* Bi2S3(100)/PbI2(0001) [4H polytype]: r2SCAN+rVV10 work of separation 0.187 J/m², shortest distance across 3.72 Å, interface dipole 0.125 eV
* Cd0.5625Zn0.4375Se/Zn0.0625Mg0.9375S0.75Se0.25 heterojunction, (001) orientation, at the in-plane lattice constant of InP: HSE06 with spin–orbit coupling electron barrier from the first layer into the second 1.09 eV, hole barrier from the first layer into the second 1.01 eV, calculated first layer's gap 1.68 eV, calculated second layer's gap 3.79 eV
* Fm-3m Ag(110) on Pm-3m FeRh(110): r2SCAN+rVV10 work of separation 2.62 J/m², shortest distance across 2.61 Å, contact potential -0.750 eV
* GeSe(100)/InSb(110): r2SCAN+rVV10 with HSE06 band edges valence offset (film less substrate) -0.160 eV, conduction offset (film less substrate) 1.08 eV